Computed values

[PBEsol ΔSCF on r²SCAN+rVV10 geometries] monoclinic HfO2(-111) hydroxylated to 2.3 bridged and 2.3 terminal OH groups/nm², Cl atom (bonded to Hf of the surface) of intact adsorbed SiMe2Cl2, adsorbate coverage of 0.76 per nm² (remark: its lab check passed, but had no case like this; partly dissociated, with a bond stretched by over 18%; at best metastable, as a reacted form is lower): core-level Cl 2p3/2 binding energy (from the vacuum level of the adsorbate-free surface, calibrated to one measured line) = 203.21 eV